Calculated properties

optPBE-vdW run on MnNiSTe [R3m, No. 160], neutral Ni_{S}, 28-atom cell finished: density of states within about 0.4 eV of the Fermi level = 0.628 states/eV per atom, spin polarisation near the Fermi level = 25.33 %, net spin moment of the cell = 24.95 μB, largest spin moment on one atom = 3.727 μB
r²SCAN run on Cs2O8IBr [I-4m2, No. 119] finished: mean electron mass = 0.78 electron masses
r²SCAN+D3(BJ)-ATM run on ScInS3 [Cc, No. 9], Sb_{S} (next to 2 In and 1 Sc), 1 in 18 (remark: doubtful: it includes the strain energy of another functional's geometry) finished: substitution energy = 2.55 eV
HSE run on Ti3WGe4Si4 [P2, No. 3], Ta_{Ti} (next to 6 Ge, 4 Si, 2 Ti and 2 W), 1 in 6 finished: density of states within about 0.4 eV of the Fermi level = 0.311 states/eV per atom
HSE06+D3(BJ) run on In4SSe2Te3 [Cm, No. 8], Mg_{In} (next to 5 Te), 1 in 12 finished: density of states within about 0.4 eV of the Fermi level = 0.185 states/eV per atom
DFT-LDA run on Ca3YNi8 [Cm, No. 8], neutral V_{Ca} (next to 3 Ca, 12 Ni and 1 Y), 36-atom cell, from the pure elements (remark: doubtful: it includes the strain energy of another functional's geometry) finished: defect formation energy = 1.28 eV
r²SCAN run on Mg4PtCu(100) surface [I422, No. 97], 12.8 Å film (remark: doubtful) finished: density of states within about 0.2 eV of the Fermi level = 0.332 states/eV per atom
HSE06+D3(BJ) run on Sb2S2Te [R3m] finished: calculated band gap = 1.03 eV
optB88-vdW run on BaAu2Ga2 [P4/nmm, No. 129], Al_{Ga} (4-fold site), 1 in 16 finished: density of states within about 0.4 eV of the Fermi level = 0.545 states/eV per atom
vdW-DF2 run on Ti4Nb4Ir(110) surface [I4/mmm, No. 139], 13.6 Å film finished: work function = 4.89 eV
HSE run on KScS2(11-20) surface [R-3m, No. 166], 7.6 Å film finished: mean distance to the nearest neighbour = 2.642 Å, distance between the film's outermost nuclei = 6.459 Å, shortest distance between two atoms = 2.425 Å
GGA-PBEsol run on Ta2MoGa2(100) surface [P4/mbm, No. 127], 10.0 Å film finished: work function = 4.49 eV
HSE run on FeSi [Pm-3m, No. 221], Zn_{Si}, 1 in 16 (remark: doubtful: it includes the strain energy of another functional's geometry) finished: substitution energy = 0.73 eV
r²SCAN run on ordered AlP0.6As0.4, (010) slab, about 8 Å thick ({110} on the underlying cubic axes), with N for the outermost As finished: ionization potential = 5.37 eV
GGA-PBEsol run on NiO2F [C222_1, No. 20], neutral V_{Ni}, 32-atom cell (remark: doubtful) finished: density of states within about 0.4 eV of the Fermi level = 0.487 states/eV per atom, spin polarisation near the Fermi level = -2.66 %, net spin moment of the cell = 0.675 μB, largest spin moment on one atom = 0.683 μB
N12 run on Mg2Ir5CoB2 [P4/mbm] finished: density of states within about 0.4 eV of the Fermi level = 0.610 states/eV per atom, spin polarisation near the Fermi level = -29.54 %, largest spin moment on one atom = 1.689 μB